First-principles data

[rSCAN] hexagonal WMnFe₄ (P6₃mc, hexagonal): net magnetic moment = 1.86 μB/atom
[PBE] tetragonal Mn₂FeNi (P4/mmm, tetragonal), -0.75% uniaxial strain along [110]: net magnetic moment = 1.90 μB/atom
[mBJ] rutile manganese(II) fluoride (P4₂/mnm, tetragonal): net magnetic moment = 0.00 μB/atom
[PBE] tetragonal Fe₂PtPd (I4/mmm, tetragonal): net magnetic moment = 1.63 μB/atom
[r2SCAN+rVV10] LaBi2TiO6 (P3m1): net magnetic moment = 0.10 μB/atom
[LDA] rhombohedral Li₃Fe₃PdO₈ (R3̄m, rhombohedral), +1.6% biaxial strain in the (0001) plane, other dimensions held: net magnetic moment = 0.92 μB/atom
[r2SCAN] rhombohedral V₂Te₃ (R3̄, rhombohedral), +2% biaxial strain in the (0001) plane: net magnetic moment = 0.82 μB/atom
[PBE+U] orthorhombic CsRbMn₂F₁₀ (Pmc2₁, orthorhombic): net magnetic moment = 0.43 μB/atom